DFT results

YAlF6 [Fm-3m] / GGA-PBEsol / lowest Γ-point phonon frequency excluding acoustic modes (imaginary reported as negative): 16.08 cm^-1
Sb6WO12 [R-3] / r2SCAN+D3(BJ) (remark: doubtful) / directionally averaged hole effective mass (harmonic mean): 1.231 m₀
Cu2AgAl3O6 [C2/m] / vdW-DF-cx (remark: doubtful: it includes the strain energy of another functional's geometry) / mixing enthalpy with respect to R-3m CuAlO2 and R-3m AgAlO2: 12.81 meV per atom
WMo3Te8 [Imm2], biaxially strained by -1.5% in the (010) plane / r2SCAN+rVV10 / lowest Γ-point phonon frequency excluding acoustic modes (imaginary reported as negative): 23.46 cm^-1